At the r²SCAN+rVV10 level, the reaction Sn* + 4 F* + THF(g) → Sn vacancy + SnF4(THF)(g) at a top Sn atom (originally bonded to 6 F) on SnF₄(001) surface (surface unit cell of 1.65 nm²) (remark: not checked against measurements) shows an overall energy of reaction per atom etched of 3.36 eV.
According to rev-vdW-DF2//r²SCAN+rVV10, the reaction Al* + 3 F* + 2 SiCl4(g) → Al vacancy + AlFCl2(g) + 2 SiFCl3(g) at a top Al atom (originally bonded to 6 F) on alpha-AlF₃ (011̄2), 6-fold coordinated site (surface unit cell of 1.92 nm²) (remark: r2SCAN+rVV10 missed its lab check on which materials etch) has an overall energy of reaction per atom etched of 4.33 eV.
At the r²SCAN+rVV10 level, the etch reaction PbF2(s) + H(Me2amd)(g) → PbF(Me2amd)(g) + HF(g) (Me2amd = N,N'-dimethylacetamidinate) of PbF₂ bulk in Fm-3m shows an overall energy of reaction per atom etched of 2.64 eV.
At the HSE06-D3(BJ)//r²SCAN+rVV10 level, the reaction Hf* + 4 F* + 2 N2H4(g) → Hf vacancy + HfF4(N2H4)2(g) at a top Hf atom (originally bonded to 6 F; already out on the surface, 6.3 Å from its lattice site) on fluorinated monoclinic HfO2(-111), with 18.3 F per nm² (in a rebuilt form of the surface, 1.31 nm² cell) (remark: not checked against measurements; the surface has many rebuilt forms, and lower ones may exist; the surface is metastable, as it has a lower form) shows an overall energy of reaction per atom etched of 0.31 eV.